{"compound": "Sn4Hf3GeN8", "space_group": "Pm, no. 6", "system": "+1% (100) biaxial strain", "method": "DFT (LDA)", "harmonic average of the effective mass of holes over crystal directions [m_e]": 0.638, "E_strain [meV atom⁻¹]": 1.030, "mean in-plane normal stress in the tension-positive convention [GPa]": 1.192}